r²SCAN+rVV10 predicts that orthorhombic Bi2CuScSe5 (Cmc21) has an a-axis hole effective mass of 0.39 mₑ, a c-axis hole effective mass of 1.9 mₑ and a hole effective mass along b of 18 mₑ.
r²SCAN+rVV10 gives CaPbMgCl6 (P-31c) an E(VB) − E(VB−1) of 0.42 eV.
r2SCAN gives tetragonal LaPdCuSi2 (I-4m2) an elastic tensor component C11 of 204 GPa, an elastic tensor component C12 of 64.9 GPa, an elastic tensor component C13 of 90.2 GPa, an elastic tensor component C33 of 193 GPa, an elastic tensor component C44 of 77.9 GPa and an elastic tensor component C66 of 56.9 GPa.
r2SCAN gives tetragonal LiCaNb2O6F (I-4m2) an in-plane (ab) electron effective mass of 0.39 mₑ.
r2SCAN predicts that tetragonal BaFe2As2 (I4/mmm) has a maximum sphere-projected spin moment of 2.91 μB. Experimentally, BaFe2As2 (I4/mmm) has an ordered moment of 0.87 μB (for Fe).
r2SCAN gives monoclinic SrAl2TiO6 (C2/c) a crystal density of 3.59 g/cm3.
r2SCAN gives skutterudite LaRu4Sb12 a shear modulus of 56.6 GPa, a Young's modulus of 144 GPa, a Poisson's coefficient ν of 0.27, a crystal density of 8.18 g/cm3, a bulk modulus under hydrostatic loading of 104 GPa and a Ranganathan–Ostoja-Starzewski anisotropy index of 0.37. In the lab, it shows a bulk modulus of 98 GPa (filled skutterudite).
r2SCAN predicts that orthorhombic CaAuZn2 (Cmcm) has an elastic tensor component C44 of 23.9 GPa, an elastic tensor component C55 of 32.5 GPa and an elastic tensor component C66 of 20.5 GPa.
r2SCAN gives tetragonal Y5Ru4Pd (P4/mmm) an average Bader volume of Y of 14.5 Å^3, an average Bader volume of Ru of 25.1 Å^3 and an average Bader volume of Pd of 25.3 Å^3.
r2SCAN gives orthorhombic Ni5CuAl6 (Cmmm) a Drude plasma frequency of 6.22 eV, a root-mean-square Fermi velocity of 7.24 ×10⁵ m/s, an electrical resistivity times electron MFP of 9.56 ×10⁻¹⁶ Ω m², a lowest Drude plasma frequency of 5.91 eV, a maximum plasma energy ħω_p of 6.39 eV and a best-axis ρλ of 9.19 ×10⁻¹⁶ Ω m².
r²SCAN+U+rVV10 gives monoclinic TlHgCoCl5 (C2/c) a 6s-projected electron count per Tl site in the occupied bands of 2.0, a centroid of the occupied Tl 6s PDOS (E_VBM = 0) of -2.80 eV, a 6p-projected electron count per Tl site in the occupied bands of 0.7, a 5d-projected electron count per Hg site in the occupied bands of 10, a centroid of the occupied Hg 5d PDOS (E_VBM = 0) of -5.65 eV and a 3d-projected electron count per Co site in the occupied bands of 7.2.
r2SCAN predicts that monoclinic AgZn(SO4)2 (C2/m) has a hole effective mass along b of 1.4 mₑ, a hole mass 22° off [101] of 1.5 mₑ and a hole mass 13° off [10−1] of 2.3 mₑ.
r²SCAN+rVV10 shifted to the HSE06 gap predicts that monoclinic Na2SrNpBr8 (P2/m) has a long-wavelength refractive index of 1.81, an electronic dielectric constant of 3.29, a RI at 589 nm of 1.89, a birefringence Δn at long wavelengths of 0.032, a birefringence (λ = 589 nm) of 0.016 and a direct optical absorption onset E_onset at 1 μm⁻¹ of 2.35 eV.
r2SCAN predicts that rhombohedral SnVS2 (R-3m) has a reflectivity at 450 nm of 38 %, a reflectivity at 550 nm of 41 %, a reflectivity at 633 nm of 46 % and a reflectivity at 650 nm of 48 %.
r2SCAN predicts that cubic Ba4O3F (Pm-3m) has a ⟨q_Bader⟩(Ba) of 1.35 e, a ⟨q_Bader⟩(O) of -1.50 e and a ⟨q_Bader⟩(F) of -0.89 e.
r²SCAN+U gives triclinic RbWF6 (P-1) a shortest W–F distance of 1.89 Å and a shortest Rb–F distance of 2.94 Å.